Simulation summary

Task: estimate the Boltzmann equation in the hybrid HSE06 result for MgAgSb [I-4c2, no. 120] (temperature: 300).
Answer: avg. phonon linewidth/frequency (300 K, BTE, HSE06) 6.91 % and off-diagonal fraction κOD/κL at 300 K from phonon Boltzmann transport at the HSE06 level 44.91 %